At the r²SCAN level, CdSe2Zn [P3m1] (2 + 2 superlattice) shows a V/N of 26 Å^3/atom.